crystal; symmetry; system; method; remark; largest spin moment on one atom [μB]
Mn₂Pb₂Si₂O₉; C222₁; -; DFT-r2SCAN; -; 3.740
NbTaTi₂O₈; C2/m; -; DFT-PBE; doubtful; 0.398
CFTS; Fmm2; +1% strain applied along the [100] axis; PBE0; -; 3.416
Sr2LaMn3O7; Pmmm; -; PBE+U; -; 4.290